Computed values

Formula & Space group & experimental value & Theory & Remark & Enthalpy of formation [eV per atom] \\
\hline
BaCO3 & C2/m & BaCO3 (witherite, Pnma): formation enthalpy -291.3 kcal/mol (single crystal, 298 K) & DFT-HSE06 & - & -2.35 \\
Cu$_{3}$InFe$_{2}$S$_{6}$ & C2 & - & DFT-r2SCAN & not the ground state; doubtful: it includes the strain energy of another functional's geometry & -0.50 \\
MgCdHgTe3 & P3m1 & - & PET-OMat-S (machine-learned potential) & - & -0.50 \\
Co$_{3}$NiF$_{4}$Br$_{4}$ & Cm & - & r2SCAN+rVV10 & - & -1.48 \\
Ti$_{3}$Mo$_{2}$Si$_{2}$C$_{7}$ & R3m & - & SevenNet-l3i5 (machine-learned potential) & - & 0.01 \\
Ca3SrO4 & Cmmm & - & DFT-PBEsol & doubtful: two programs disagree under PBEsol & -2.98 \\
Rb$_{2}$LiTcO$_{4}$ & I$\bar{4}$ & - & DFT-PBEsol & - & -1.63 \\
Rb3AgI2 & Immm & - & DFT (LDA) & - & -1.05 \\
TiIrPtAu & Pmmm & - & LAK & doubtful: it includes the strain energy of another functional's geometry & -0.49 \\
Cu$_{2}$GaAl$_{2}$ & P$\bar{3}$m1 & - & SevenNet-l3i5 (machine-learned potential) & - & -0.15 \\
SrSbH & R3m & - & DFT-PBEsol & - & -0.57 \\
ZrVAg & P4/nmm & - & SCAN & doubtful: it includes the strain energy of another functional's geometry & -0.02 \\
Cu$_{3}$Ge & Pm$\bar{3}$m & - & rSCAN & doubtful: it includes the strain energy of another functional's geometry & 0.04 \\
Ca2Rh3Li & R-3m & - & DFT-PBEsol & - & -0.30 \\
NbBSe & R-3m & - & rVV10 & - & -0.76 \\
BaCd$_{2}$AuZn & I4mm & - & DFT-PBEsol & - & -0.37 \\
KGeO$_{6}$I & P312 & - & r2SCAN+D3(BJ) & - & -1.23 \\
ordered Si$_{0.75}$Ge$_{0.25}$N & Pm & - & r2SCAN+D3(BJ) & - & -0.78 \\
InCdBiBr$_{4}$Cl$_{2}$ & C2 & - & PET-OMAD-S (machine-learned potential) & - & -0.91 \\
TiZr$_{3}$S$_{5}$Se$_{3}$ & P3m1 & - & optB86b-vdW & doubtful: it includes the strain energy of another functional's geometry & -1.51 \\
BaPbS$_{2}$ & Pm & - & PET-OMAD-S (machine-learned potential) & - & -1.33 \\
HfZrTi$_{2}$N$_{4}$ & Pmmm & - & DFT-r2SCAN & - & -1.88 \\
As$_{4}$Se$_{3}$ & R$\bar{3}$m & - & DFT (LDA) & doubtful: it relaxed to a cell whose proportions differ from the given one's by over 8% & -0.09 \\
ordered Hf$_{0.5}$Ti$_{0.5}$B$_{2}$ & Immm & - & optB86b-vdW & - & -1.05 \\
CdZnAl$_{4}$O$_{8}$ & F$\bar{4}$3m & - & DFT (LDA) & doubtful: it includes the strain energy of another functional's geometry & -2.86 \\
Mn$_{2}$GaB$_{6}$ & R$\bar{3}$m & - & r2SCAN+rVV10 & - & 0.00 \\
In$_{3}$Ga$_{2}$AlSb$_{6}$ & P$\bar{4}$m2 & - & DFT (LDA) & - & -0.08 \\
Mg3Y3PdSi2 & P-62m & - & optB86b-vdW & - & -0.71 \\
NbNiSi$_{2}$ & P4/nmm & - & PET-OMat-S (machine-learned potential) & - & -0.57 \\
SnPt$_{2}$SSe$_{5}$ & P3m1 & - & DFT-HSE06 & doubtful: it includes the strain energy of another functional's geometry & -0.42 \\
CuSbTe & Pmn2$_{1}$ & - & DFT-HSE06 & - & 0.00 \\
Y$_{2}$LuRu$_{2}$In & I4/mmm & - & r2SCAN+SOC & - & -0.50 \\